At the r²SCAN ΔSCF on r²SCAN+rVV10 geometries level, a P atom (bonded to 3 Cl) of intact adsorbed PCl3 on hydroxylated monoclinic HfO2(-111), with 2.3 terminal OH and 2.3 bridging OH per nm² (coverage 0.76 per nm²) (remark: its lab check passed, but had no case like this; at best metastable, as a reacted form is lower; less sure, as electrons probably drifted into a level that the hole pulls down) shows a P 2p3/2 binding energy (referenced to the vacuum level of the adsorbate-free surface, calibrated to one measured line) of 138.83 eV.

At the r²SCAN ΔSCF on r²SCAN+rVV10 geometries level, a surface P atom (bonded to 2 F and N of the adsorbate; 0.8 Å above the adsorbate-free surface's top heavy atom) beside reacted NF3 (split into N (on In and P), 2 × F (on P) and F (on In)) on clean InP(110) surface (at a coverage of 0.68/nm²) (remark: its lab check passed, but had no case like this; other products may be lower) shows a P 2p3/2 binding energy (referenced to the vacuum level of the adsorbate-free surface, calibrated to one measured line) of 137.71 eV, a binding energy offset of the phosphorus 2p3/2 photoemission peak from the substrate's own peak of 4.39 eV, an initial-state term of ΔEB(P 2p3/2) relative to the substrate line of 2.57 eV and a final-state (screening) contribution to the P 2p3/2 binding energy shift from the substrate line of 1.82 eV.

At the r²SCAN ΔSCF on r²SCAN+rVV10 geometries level, a P atom (bonded to 3 H, and to Si of the surface) of intact adsorbed PH3 on pristine Si0.5Ge0.5(100) with buckled dimers in a p(2×2) arrangement (at a coverage of 0.82/nm²) (remark: its lab check passed, but had no case like this; one random arrangement of the alloy) shows a P 2p3/2 binding energy (referenced to the vacuum level of the adsorbate-free surface, calibrated to one measured line) of 136.81 eV.